Calculated properties

With ωB97M-V/SMD//B3LYP-D4, we obtain for the aqueous cleavage of the Si-Si bond of SiH2(OH)-Si(SiH3)2GeH3 (a cluster model of SiGe) by HF (3 further explicit waters, etchant at 1 mol/L, associative path) (remark: this method missed its lab check) a gas-phase electronic energy component of the Gibbs free energy of activation at 25 °C of 7.6 kJ/mol, a continuum solvation contribution to the Gibbs energy of activation at 25 °C of -17.3 kJ/mol, a zero-point correction to the Gibbs free energy barrier at 25 °C of 6.0 kJ/mol, a thermal enthalpy term ΔH‡_therm of the Gibbs energy of activation at 25 °C of -3.5 kJ/mol and an entropic barrier −TΔS‡ at 25 °C of 60.8 kJ/mol.
Calculations on migration of the Ca interstitial in beta-carborundum (path: the lowest for long-range travel, charge +2) with hybrid DFT (HSE06) (remark: a rival form or path lies close; not checked against measurements) yield a ΔP_min, lowest principal value of the transition-state elastic dipole tensor less the orientational average of the ground-state one (P > 0 for expansion) of -11.3 eV, an intermediate principal component of the activation elastic dipole, saddle point minus orientation-averaged ground state (positive if it expands the crystal) of -4.4 eV and a maximum eigenvalue of the elastic dipole difference P_saddle − ⟨Pgs⟩, with ⟨ ⟩ the average over orientations (positive = expansive) of 18.8 eV.
Calculations on [Ge(C6H5O7)(OH)2(H2O)]⁻(aq) (octahedral, singlet, ligand bound by 1 alcohol O and 2 carboxyl O, protonated at carboxyl O; ligand, in any protonation state: citrate) with B3LYP-D4/C-PCM with 12 explicit outer waters yield a mean bond length from Ge to the ligand's alcohol O of 1.902 Å, an average bond distance between Ge and the carboxyl O of the ligand of 1.972 Å, a d_avg(Ge–OH) of 1.833 Å, a mean bond length ⟨Ge–Ow⟩ of 1.956 Å, a number of solute–outer water hydrogen bonds with the solute as donor of 3 and a number of hydrogen bonds accepted from outer-sphere water molecules of 8.
Calculations on fluorite-type scandium(II) hydride (space group Fm-3m) (r2SCAN-optimized geometry) with HSE06 + Boltzmann transport with a constant mean free path (remark: the same calculation in r2SCAN missed its lab check) yield an ordinary Hall coefficient R0 in the weak-field limit at 295 K (negative for electron-like carriers) of 0.135 ×10⁻¹⁰ m³/C.
With r2SCAN+rVV10, we obtain for the reaction Ir(HCOO)2* + HCOOH(g) → Ir(HCOO)3* + 0.5 H2(g) at the added Ir atom (originally bonded to 3 Ir) on Ir(111) (one adatom) (lateral cell area of 1.59 nm²) (remark: not checked against measurements; a state may be metastable) a ligand-uptake reaction energy of -0.92 eV.
With DFT (r2SCAN), we obtain for As substituting for Si at the Σ13 (510)[001] symmetric tilt grain boundary in diamond-cubic Si (most stable site, charge +1, one solute atom per 1.51 nm²) (remark: no finite-size charge correction) a shortest As-Si distance from the solute of 2.37 Å, a Bader charge of the arsenic solute of -1.22 e and an atomic volume of the As solute (Voronoi) of 21.4 Å³.
With r2SCAN-D4//ωB97X-D3(BJ), we obtain for gas-phase CF3⁺ formation via e⁻ + W(CF3)F5 → WF5 + CF3⁺ + 2e⁻ (remark: not checked against measurements) a 0 K thermochemical limit for the reaction of 11.09 eV.
With r2SCAN ΔSCF on r2SCAN+rVV10 geometries, we obtain for a surface Mo atom (bonded to O and 10 Mo, and to C of the adsorbate; 1.0 Å below the adsorbate-free surface's top heavy atom) beside intact adsorbed CO on O-covered Mo(110) (0.50 ML, threefold sites, 2×1) (coverage = 0.89/nm2) a BE(Mo 3d5/2) relative to the Fermi edge with single-line experimental calibration of 228.04 eV, a ΔBE(Mo 3d5/2) vs. the substrate peak of 0.15 eV, an initial-state term of ΔEB(Mo 3d5/2) relative to the substrate line of 0.22 eV and a final-state (screening) contribution to the Mo 3d5/2 binding energy shift from the substrate line of -0.07 eV.
Calculations on Ru(c-C(CH2CH3)CCHCHCH)* → Ru* + c-C(CH2CH3)CCHCHCH* on Ru(10-15) with harmonic transition-state theory on optB88-vdW//rev-vdW-DF2 (remark: the same calculation in rev-vdW-DF2 missed its lab check on barriers; no saddle, and the path may rise further) yield a log10 of the rate constant of the forward reaction in s⁻¹ at 200 °C of 5.8, a log10 of the rate constant of the forward reaction in s⁻¹ at 300 °C of 7.1, a log10 of the rate constant of the forward reaction in s⁻¹ at 400 °C of 8.0 and a 300 °C reverse rate constant per site at unit coverages, log10(k/s⁻¹) of 7.6.
With DFT (r2SCAN), we obtain for wurtzite BeO with 16.7% Mg on the cation sublattice (fully relaxed, single Be40Mg8O48 SQS, single domain) (remark: not checked against measurements) a stiffness matrix element C11 of 367 GPa, a stiffness matrix element C12 of 129 GPa, a stiffness matrix element C13 of 111 GPa, a stiffness matrix element C33 of 358 GPa and a stiffness matrix element C44 of 118 GPa.
Calculations on the aqueous oxidation of the Ge-Si bond of Ge(OSiH3)(SiH3)2-SiH3 (a cluster model of SiGe under its native oxide) by H2O2 (3 further explicit waters, etchant at 1 mol/L, multistep oxidation) with ωB97M-V/SMD//B3LYP-D4 (remark: this method missed its lab check) yield a ΔG of the reactant complex vs. separated reactants (25 °C) of 29.7 kJ/mol, a ΔG(IM1) vs. separated reactants (bond intact, 25 °C) of 72.7 kJ/mol, a G(INT2) − G(separated reactants) at 25 °C (bond cleaved, no new bond in its place) of 65.7 kJ/mol, a Gibbs energy of the third transition state relative to the separated reactants (Ge-O forms, O-O breaks and 2 H transfers, 25 °C) of 100.6 kJ/mol and a ΔG of the product complex vs. separated reactants (25 °C) of -419.9 kJ/mol.
Calculations on the post-reaction complex of the ligand exchange TiF4 + SiH(CH3)3 → TiHF3 + SiF(CH3)3 in the gas phase (singlet state) with PW6B95-D3(BJ)//ωB97X-D3(BJ) (remark: not checked against measurements) yield an enthalpy relative to the separated reactants at 298 K of 4.4 kJ/mol.
Calculations on SnO2 (P42/mnm) with Mo on 4.17% of the Sn sites (1.1×10²¹ cm⁻³) (periodic array of neutral dopants, at the undoped r2SCAN lattice, no spin-orbit coupling) with DFT (r2SCAN) (remark: not checked against measurements; dopant states pin the Fermi level, so the carrier count is an estimate) yield a Fermi level position above the conduction band edge of the undoped host in the rigid-band approximation (RBA) at the same electron count of 0.286 eV and an electronic density of states at EF from the undoped band structure, rigidly filled with the same number of conduction electrons of 4.6e+20 per eV per cm³.
Calculations on polar Pca2₁ ZrO2 containing Al on 6.25% of cation sites together with compensating O-site vacancies on 1.56% of O sites ((001) film, 0% biaxial strain, Zr30Al2O63 SQS cell, homogeneous polarization switching via Pbcm with O crossing the cation planes) with DFT (r2SCAN) (remark: the same calculation in r2SCAN+rVV10 missed its lab check; real films switch at far lower fields) yield a forward intrinsic coercive field (maximum-slope estimate from the switching path) of 17.2 MV/cm and an intrinsic Ec from the steepest slope of the path (backward) of 13.4 MV/cm.
With r2SCAN + T-matrix and Boltzmann transport, we obtain for Ga_Sn in rutile stannic oxide (q = -1, defect density 1×10²⁰ cm⁻³, RTA at 300 K, without phonon-carrier scattering) (remark: this method missed its lab check on dopants that give free carriers; the defect's scattering is probably a little low) a cut-off frequency below which phonon modes account for 50% of the lattice heat conduction of 2.9 THz and a phonon MFP Λ at κ_cum/κL = 50% of 77 nm.
With r2SCAN with semicore states, we obtain for an O atom (bonded to 1 In and 2 Zn at 2.00 to 2.10 Å) in amorphous In-Ga-Zn oxide (In:Ga:Zn = 5:1:6) (defect-free, quenched sample 2) (remark: such values missed their lab check; a learned potential made the glass) a ¹⁷O quadrupole coupling C_Q (eQV_zz/h) of 3.39 MHz.
Calculations on the aqueous reaction HF + H13FSi9 (SMILES F[Si]12[SiH2][SiH]3[SiH2][SiH]([SiH2][SiH]1[SiH2]3)[SiH2]2) → H14F2Si9 (SMILES F[Si]1(F)[SiH2][SiH]2[SiH2][SiH2][SiH2][SiH]([SiH2]2)[SiH2]1) (undissociated molecules at 1 mol/L in pure water, no explicit solvent) with PBE0-D3(BJ)/SMD//B3LYP-D4 (remark: checked against only a few measurements; the continuum hydrates HF too weakly) yield a reaction free energy at 25 °C of -84.4 kJ/mol.
Calculations on F_O in rutile germanium oxide with hybrid DFT (HSE06) yield a dNN(F–Ge) at q = +1 of 2.01 Å and a magnitude of the F displacement from its lattice site for defect charge +1 of 0.02 Å.
With DFT (r2SCAN), we obtain for bcc W Σ5 (310)[001] symmetrical tilt grain boundary with Si impurity (solute on the roomiest W site, 0.79 nm² of boundary per solute atom) (remark: this method missed its lab check) an energy of the segregated solute minus that of the solute on a substitutional site in bulk W of -0.45 eV.
Calculations on the N vacancy in β-trisilicon tetranitride (N(6h) site, q = +1, without phonon-electron scattering, defect concentration 1×10²⁰ cm⁻³, directionally averaged) with PBEsol (partly with r2SCAN force constants) + T-matrix and Boltzmann transport (remark: the same calculation in r2SCAN missed its lab check on dopants that give free carriers; the defect's scattering is probably a little low; this method makes the pure crystal's conductivity far too high; a lower structure may have been missed; this charge state may not be the stable one) yield a kL (T = 300 K, boundary scattering length 20 nm) of 17.2 W/m·K, a kL (T = 300 K, boundary scattering length 100 nm) of 31.5 W/m·K and a kL (T = 300 K, boundary scattering length 1000 nm) of 48.8 W/m·K.
With r2SCAN + Boltzmann transport with electron-phonon scattering, we obtain for YCd3 (space group Fm-3m) (remark: this method missed its lab check on Hall coefficients for a constant mean free path) an ordinary Hall coefficient R0 in the weak-field limit at 295 K (negative for electron-like carriers) of -4.58 ×10⁻¹⁰ m³/C and a Hall mobility limited by electron-phonon scattering at T = 295 K of 32 cm² V⁻¹ s⁻¹.
With transition-state theory on ωB97M-V//r2SCAN+rVV10, we obtain for the reaction triazole → C2H2N3* + H* (by N-H scission; triazole = 1,2,4-triazole) on amorphous Al2O3 with 7.2 OH per nm² (1.11 nm² cell, gas at 10 Pa) (remark: r2SCAN+rVV10 missed its lab check on sticking probabilities; includes a surface proton's move; one patch of a glass that a learned potential made; other bonds change too; the slab has a lower form; with estimated vibrations) a decadic logarithm of the rate coefficient in s⁻¹ for reaction out of the adsorbed state at 250 °C of 3.9.
With CCSD(T)//PBE0-D3(BJ), we obtain for the gas-phase reaction CoCp(C2H4)(CO) → CoCp(C2H4) + CO (remark: a large T1 diagnostic) a ΔH_diss(298 K) of the bond of 160.9 kJ/mol.
Calculations on Al(Me-amd)Cl2 adsorbed on Al-terminated RuAl(100) (Me-amd: N,N'-dimethylacetamidinate) with rev-vdW-DF2 yield an intra-adsorbate C–C bond length of 1.50 Å and a d_max(Al-Cl) within the adsorbate of 2.33 Å.